First-principles data

In experiments on CuInSe2 (I-42d), the Debye temperature is 222 K (limit T to 0 K).
Q: What does r2SCAN+rVV10 give for CuInSe2 (copper indium diselenide) [P3m1, #156]?
A: The average phonon frequency is 133 cm^-1, the Debye temperature from the mean lattice vibrational frequency is 254 K, the largest gap in the vibrational density of states (VDOS) is 19 cm^-1, the vibrational zero-point energy is 24.7 meV/atom and the isochoric specific heat capacity (298 K) is 0.285 J g⁻¹ K⁻¹.

Task: estimate the r2SCAN + SOC result for mobile holes (h⁺) in AlIn3Sb4 [P-43m, #215] (remark: The undoped crystal's own electrons and holes change the coefficient by 10 μV/K or more up to 10¹⁸ per cm³ at 600 K and up to 10¹⁹ at 900 K, and the second set's often at heavier doping and lower temperature too. Those values, of which some even have their sign reversed, hang on the gap, and on giving electrons and holes the same relaxation time. r2SCAN usually makes a gap too narrow. HSE06 gives these bands a gap of 0.60 eV).
Answer: thermopower S with 1e+18 carriers/cm³ at 600 K 436 μV/K, thermopower S with 1e+19 carriers/cm³ at 600 K 322 μV/K, thermopower S with 1e+20 carriers/cm³ at 600 K 149 μV/K and thermopower S with 1e+21 carriers/cm³ at 600 K 57 μV/K